At the PBEsol level, V3Nb [P4/mmm, tetragonal] shows a N(E) within ~0.2 eV of E_F of 1.749 states/eV per atom, an average electron speed at the Fermi level of 3.480 10⁵ m/s, a Drude plasma energy ħω_p averaged over directions of 7.551 eV, an intraband plasma frequency ω_p (E ∥ ab) of 7.516 eV, a Drude plasma energy ħω_p along the c axis of 7.622 eV and a mean ρ_0 × λ over crystal directions of 3.860 10⁻¹⁶ Ω m².